| Formula | Symmetry | Case | Functional | Remark | Result |
|---|---|---|---|---|---|
| 4H-silicon carbide | P6_3mc | Si–F complex (Si_C–F_i), 4H polytype, charge 0, spin 1/2, on the hexagonal site of C, about Cs symmetry, nucleus: C with 4 Si at 1.86 to 1.90 Å, 3.17 Å from the atom with the most spin | r2SCAN on HSE06 geometries | this charge is never the stable one; in a test radical the isotropic part was over 25% off the all-electron value | ¹³C Fermi contact term a 25.1 MHz; ¹³C anisotropic hyperfine parameter b (A∥ = a + 2b) 6.47 MHz |
| free-standing GeO2 in the rutile structure (P42/mnm, (101) slab, thickness = 6 cation layers) | - | (2×1) surface cell, 2 × (O → NH) substitution per face per 46 Å² | one-shot HSE06 on r2SCAN+rVV10 orbitals and geometries | not checked against measurements; sensitive to the arrangement of H; the k-mesh can miss a band edge | mean electron affinity χ of the two faces, referenced to the bulk conduction band minimum 4.54 eV |
| an extra Ca atom in amorphous SiOCN with 11% H | - | charge 0, mean over cells' lowest sites | r²SCAN | the glass is a bond-switching model | Q_B(Ca) 1.63 e; total magnetization 0.0 Bohr magnetons |
| bixbyite indium oxide | - | O-site S, C1-symmetric defect with net charge 0 | r²SCAN | - | average distance between the defect S atom and 3 neighboring In atoms 2.399 Å; total spin moment m_spin 0 Bohr magnetons |
| Os2Al3 | I4/mmm | freestanding (110) thin film (t = 1.76 nm), 8-layer slab at 300 K, current in the [1-10] direction | PBEsol on rescaled r2SCAN geometries | not checked against measurements | Sharvin conductance per unit width 12.4 G₀/nm; Sharvin conductance per unit area 0.549 ×10¹⁵ S/m²; ballistic conductance per unit area relative to bulk 0.947; (σ/τ)/(σ/τ)_bulk at equal constant τ 0.499 |
| β-gallium oxide | C2/m | Ga-site Sb, Ga sublattice position coordinated by 6 O atoms, mean separation 2.00 Å, total spin magnetization 0 μB (charge state +2), 1 μB (charge state +1) | HSE | one charge is never the lowest (negative U); the host also self-traps holes; from an extrapolated curve; such barriers missed their lab check, and real ones can be far lower | Marcus barrier for hole capture in charge state +1 1.46 eV |
| ordered AlSb0.125As0.875 | F-43m | Al-site vanadium, ordered alloy, 16e site, first shell of 3 As and 1 Sb atoms, mean neighbour distance 2.49 Å | DD-RSH-CAM | less sure for a partly filled d or f shell; this method missed its lab check | (0/-1) thermodynamic transition level above the valence band edge 1.35 eV; (0/-1) thermodynamic transition level below the conduction band edge 0.44 eV |
| wurtzite beryllium oxide | P6_3mc | migration of the Ca interstitial, path: the lowest for long-range travel within one plane, charge +2 | r²SCAN | depends on the cell's size; not checked against measurements | lowest principal value of the elastic dipole difference, saddle point minus orientation-averaged ground state (positive = expansive) -9.1 eV; intermediate principal component of the activation elastic dipole, saddle point minus orientation-averaged ground state (positive if it expands the crystal) -7.0 eV; maximum eigenvalue of the elastic dipole difference P_saddle − ⟨P_gs⟩, with ⟨ ⟩ the average over orientations (positive = expansive) 16.0 eV |
| the gas-phase protolysis PtCl2(CO)2 + HBr → PtBrCl(CO)2 + HCl | - | - | transition-state theory with Eckart tunneling on PBE0-D3(BJ)//ωB97X-D3(BJ) | the same calculation in ωB97M-V missed its lab check on rates | log10 k_HPL at 100 °C (k in cm³/molecule/s) -19.8; log10 k_HPL at 200 °C (k in cm³/molecule/s) -18.4; log10 k_HPL at 300 °C (k in cm³/molecule/s) -17.5; log10 k_HPL at 400 °C (k in cm³/molecule/s) -16.8 |
| hafnium carbide | Fm-3m | Ni diffusion by exchange with a vacancy, on the C sublattice, in a pair with one C vacancy | PBEsol on r2SCAN geometries | not checked against measurements | vacancy–solute binding energy, positive for attraction 0.18 eV |
| MoOF4* → MoF4* + O* on Mo(110) already carrying 7.1 × 10¹⁴ CH3/cm² | - | A = 1.12 nm² | r2SCAN+rVV10//rev-vdW-DF2 | the same calculation in rev-vdW-DF2 missed its lab check on clean surfaces' barriers; the layer rearranges into a higher form than its reference, and a lower one may exist | activation energy (E_a) relative to the adsorbed reactant state 0.40 eV; coverage-induced shift of the transition-state energy from its clean-surface value, both relative to the gas phase 1.97 eV |
| normal-density SiO2 continuous random network generated by bond switching | - | reaction Si-O + HBr → Si-Br + H-O of one molecule with one Si-O bond, for cleavage of one 1.64 Å bond selected for a low transition-state energy, where the attacked Si has 4 O neighbors and the departing O has 2 Si neighbors, with an Si–O–Si angle of 113° | r2SCAN on r2SCAN+rVV10 geometries | barely checked against measurements; the glass is a bond-switching model; probably about 0.2 eV too low, to judge by coupled cluster on molecules; the highest of 2 saddles | transition state energy E_TS (referenced to the free gas and pristine glass) 0.95 eV; barrier to reaction from the molecule's energetically most favourable state beside the bond 0.89 eV |
| Si2N2O | Cmc21 | Al on Si's site next to P on Si's site, charge 0, atom: O with 1 P at 1.52 Å and 1 Al at 1.77 Å, 1.5 Å from the defect | r²SCAN | - | O Bader charge q (ground state) -1.58 e; Bader charge difference Δq of O (defective minus pristine crystal) 0.06 e |
| Ge(100)-(2×1) with one OH and one H on each dimer, all OH on the same side of the dimer row, after replacing 0.8 OH per nm² by F | - | cell area 1.28 nm² | HSE06//r2SCAN+rVV10 | r2SCAN+rVV10 missed its lab check on level shifts | E_HOMO of the slab's top half (vs. vacuum level) -5.54 eV; E_LUMO − E_vac for the upper half of the slab -3.79 eV |
| AbC AbC parallel bilayer of CdI2-structured ZnBr2 | - | sites labeled bottom to top, uppercase for anions and lowercase for cations | LDA | not checked against measurements | d_int (distance between the layers' facing atomic planes) 3.140 Å; interlayer C-mode frequency (rigid-layer approximation) 14.0 1/cm; interlayer breathing mode frequency in the rigid-layer approximation 28.4 1/cm |
| bare Al(111) surface | - | ordered monolayer of the alcohol C18H38O (R-OH → RO* + ½ H2, R = octadecyl), surface density 4.15 molecules per nm², 2 in each cell | optB88-vdW on rev-vdW-DF2 geometries | this kind of calculation missed its lab check; such changes were mostly too negative; noisy by about 0.05 eV; a thicker slab binds a little more weakly | WF shift vs. uncoated substrate -0.78 eV |
| aqueous cleavage of the Si-Ge bond of Si(OH)-Ge at a corner of a ten-atom cage cut from silicon and capped with H, as on a (111) face, with Si elsewhere (a cluster model of SiGe) by HF | - | 3 extra explicit H2O, [etchant] = 1 M, associative pathway | ωB97M-V/C-PCM//B3LYP-D4 | this method missed its lab check; in ωB97M-V/SMD it lies below a neighboring minimum, so is no barrier from that side | relative Gibbs energy of the third transition state (hydrogen transfer, 25 °C, separated reactants = 0) 59.3 kJ mol⁻¹ |
| the reaction Ru(CH3)Cp(CO)2* → Ru(CH3)Cp(CO)* + CO* on Ru(0001) precovered with 1.9 (Cp) per nm² | - | 1.59 nm² cell | RPBE//rev-vdW-DF2 | the reactant is unbound in this method, so this means little; the top lies below the separated reactants or products | activation energy (E_a) relative to the adsorbed reactant state -0.01 eV |
| iodine-doped ZnSe (F-43m) with a dopant concentration of 3.4×10²⁰ atoms/cm³ (1.56% of the selenium replaced) | - | non-SOC calculation, ordered array of neutral impurities, host at its undoped r2SCAN lattice constants | r²SCAN | the same calculation in HSE06 missed its lab check | Fermi energy E_F above the valence-band maximum (VBM) 2.727 eV; increase in the optical gap ΔE_g,opt 0.953 eV; electron effective mass from the plasma frequency 0.302 m_0; bare plasma frequency ω_p 1.25 eV |
| Pt(111) clean surface | - | reaction ZnEt* → Zn* + Et* (further dissociation; following ZnEt2 → ZnEt* + Et*; the grafted Zn is bonded to three Pt of the surface), surface supercell of 1.07 nm² | r2SCAN+rVV10 | its electronic state is in doubt | Bader charge on the reacting Pt atom in the transition state -0.04 e; Bader charge on the reacting Zn atom in the transition state 0.71 e; Bader charge on the reacting C atom in the transition state -0.29 e |
| SiHI3 surface species on C54-TiSi2(131) with Si and Ti in the outermost layer (axis lengths a < b < c) | - | - | r2SCAN+rVV10//rev-vdW-DF2 | the same calculation in rev-vdW-DF2 missed its lab check on binding energies; some starts fell apart, so it may be short-lived | Gibbs adsorption energy within the harmonic approximation at 200 °C and 10 Pa -1.52 eV; Gibbs adsorption energy within the harmonic approximation at 300 °C and 10 Pa -1.26 eV; Gibbs adsorption energy within the harmonic approximation at 400 °C and 10 Pa -1.01 eV |
| iron monoaluminide | Pm-3m | (111) cleavage, stepped fracture surface, lateral cell size 4.02 Å by 6.96 Å | RPBE on rescaled r2SCAN geometries | not checked against measurements | ideal work of separation to form two relaxed surfaces in the most favorable configuration found with r2SCAN 4.75 J m-2 |
| aqueous scission of the scandium–oxygen bond in ScCl2(H2O)-OSc(OH)2(H2O) (a molecular model for Sc2O3) by HF in the presence of H3O⁺ | - | explicit solvation by 3 extra waters, 1 molar etchant in preassociated form, bond from metal to entering group formed first | LC-ωPBE-D3(BJ)/SMD//B3LYP-D4 | this method missed its lab check; the metal has fewer neighbors than in many solids, so may react far more easily than its film; the metal may hold too few waters; ωB97M-V's barriers on metals are below measured ones; forms with a further bridge, which can be much lower, were left out | ΔG‡(25 °C, largest rise from reactants or any earlier minimum) 44.8 kJ mol⁻¹; log10(k_Eyring/s⁻¹) per bond at 25 °C with 1 mol/L pre-associated etchant 4.9 |
| amorphous In-Ga-Zn-O (In:Ga:Zn = 1:3:6) | - | Ga atom (bonded to 4 O; 3.32 Å from the defect) at an O vacancy holding one H (charge -1; as H on metal; the missing O was bonded to 1 Ga and 3 Zn; nearest metals Zn at 1.5 Å, Ga at 1.7 Å, Zn at 2.0 Å, Zn at 2.3 Å and Ga at 3.4 Å) | r²SCAN | not checked against measurements; a learned potential made the glass; metals trap two of the electrons, and in HSE06 such forms are almost never as stable as charge +1; without the cell's charged background, about 0.2 eV higher per unit of positive charge; with the core hole its sign may differ | Ga 1s BE shift (initial state only) vs. mean Ga BE of the defect-free film -0.25 eV; initial-state chemical shift of the Ga 1s XPS binding energy from the same atom's defect-free value -0.05 eV |